Calculated properties

An O atom (bonded to 3 In; 3.74 Å from the defect) at an O vacancy holding one H (charge -1; as H on metal; the missing O was bonded to 2 In and 1 Ga; nearest metals Zn at 1.5 Å, In at 1.9 Å, Zn at 2.1 Å, Zn at 2.6 Å and Ga at 3.0 Å) in melt-quenched amorphous InGaZnO4 (quench rate 270 K/ps) was studied in r2SCAN (remark: such values missed their lab check; a learned potential made the glass; metals trap two of the electrons, and in HSE06 such forms are almost never as stable as charge +1; includes a lasting rearrangement of the glass), where its ¹⁷O quadrupole coupling constant (C_Q) equals 4.97 MHz and its EFG asymmetry parameter η equals 0.45.